Calculations on the reaction O-H* + SiMe3Cl → O-SiMe2Cl* + CH4 (first ligand exchange) on α-cristobalite SiO2(101) with 4.9 single silanols per nm² (1.63 nm² cell) with RPBE//r2SCAN+rVV10 (remark: r2SCAN+rVV10 missed its lab check on barriers; a lower path may exist; other bonds change too) yield an E_a (relative to the adsorbed state) of 2.05 eV, a transition state energy with respect to the isolated reactants of 2.18 eV, a ΔE‡_rev (adsorbed products) of 3.22 eV and an overall kinetic barrier for reaction and desorption (largest cumulative climb between any state and a later one) of 2.18 eV.